Simulation summary

1. ordered Mg0.5Zn0.5S0.75Se0.25 [P1], P1 ordered phase, 67% dissimilar pairs: LAK (remark: doubtful: it includes the strain energy of another functional's geometry) ΔE relative to the Cm ordered structure (58% unlike pairs) 10.68 meV per atom